Calculated properties

Compound; Symmetry; System; Functional; Remark; Result
CH2 adsorbed on hydroxylated anatase TiO2(001), with 4.7 terminal OH per nm²; -; coverage 0.78 per nm², reacted: CH3 (with H from the surface, on O); rev-vdW-DF2//r2SCAN+rVV10; "not checked against measurements; the real surface's reconstruction is left out; other products may be lower"; ΔE_ads, reactive, from the gas phase (exothermic < 0) -3.85 eV
H2Se adsorbed on the clean Si-Co-Si-terminated CoSi2(111) surface; -; adsorbed as the whole molecule, 0.91 per square nanometre; r2SCAN+rVV10; at best metastable, as a reacted form is lower in r2SCAN+rVV10; "shortest Se(adsorbate)-Co(surface) bond length 2.38 Å; largest Se-H bond length change upon adsorption 0.028 Å"
gas-phase reaction BH3(OH2) → BH3 + H2O; -; -; r2SCAN-D4//PBE0-D3(BJ); this method missed its lab check; bond-breaking enthalpy at 298 K 58.6 kJ/mol
the reaction cyclo[CH(O)CH2CH2CHCHCH2CH2CH]* → cyclo[CCH(O)CH2CH2CHCHCH2CH2]* + H* on Ir(111); -; -; harmonic transition-state theory on rev-vdW-DF2; this method missed its lab check on barriers; "log₁₀ of the forward rate constant kf (s⁻¹) at 200 °C 11.7; log₁₀ of the forward rate constant kf (s⁻¹) at 300 °C 12.0; log₁₀ of the forward rate constant kf (s⁻¹) at 400 °C 12.2; log10 of the backward rate constant in site⁻¹ s⁻¹ at 300 °C and unit coverages 6.3"
gas-phase dissociative ionization e⁻ + ZrF4(NMe3) → ZrF3(NMe3)⁺ + F + 2 e⁻; -; -; ωB97M-V//ωB97X-D3(BJ); not checked against measurements; thermodynamic threshold energy at 0 K 12.31 eV
reaction MoO2(acac)2* + O* → MoO2(CH3C(O)CHC(CH2)O)(acac)* + OH* on Mo(321); -; acac: acetylacetonate; rev-vdW-DF2; this method puts whole depositions too far uphill; reaction energy at infinite separation of the adsorbed species -1.14 eV
YNiB4; I4/mmm; r2SCAN structure; r2SCAN with spin–orbit coupling + Boltzmann transport with a constant mean free path; "the same calculation in r2SCAN missed its lab check; a component's sign depends on the scattering that is assumed"; "ordinary low-field Hall coefficient RH for B ∥ a at 295 K (negative for electrons) -1.16 ×10⁻¹⁰ m³/C; ordinary weak-field Hall coefficient at 295 K with the field along the c axis (negative for electron-like carriers) -9.76 ×10⁻¹⁰ m³/C; low-field ordinary Hall constant at 295 K, averaged over field directions (positive if hole-like) -4.02 ×10⁻¹⁰ m³/C"
Pca2_1 ZrO2 (111) slab in vacuum (5 cation layers); -; polar c axis, 4 O replaced with F (2 F per O) on each face of a 46 Å² surface cell; PBEsol on r2SCAN+rVV10 geometries; "not checked against measurements; includes the effect of the field from its faces' net charge"; "area-normalized excess energy ΔE/2A (average of both faces, relative to the crystal and free HF and H2O at 0 K) -0.775 J m⁻²; ΔE vs. bulk m-phase (P21/c) and free HF and H2O at 0 K -168.9 meV per cation; energy of the exchange reaction between the bare film and HF, evolving H2O, per O replaced by 2 F (negative if exothermic) -1.475 eV"